First-principles data

Ir(C2H4)2Cp adsorbed on Ir(211) precovered with 4.4 CO per nm², 1.82 nm² cell / r2SCAN+rVV10//rev-vdW-DF2 (remark: the same calculation in rev-vdW-DF2 missed its lab check on clean surfaces) / formation energy (against Ir(C2H4)2Cp(g)): -4.31 eV / change in adsorption energy from the clean surface (positive if weaker): 1.31 eV